{"compound": "KBiF6", "space_group": "R-3", "method": "HISS", "calculated smallest direct gap [eV]": 6.826, "shear modulus (Hill average) [GPa]": 5.70, "Young's modulus (Hill average) [GPa]": 14.81, "elastic constant C11 [GPa]": 24.33, "elastic constant C12 [GPa]": 12.10, "elastic constant C13 [GPa]": 5.57}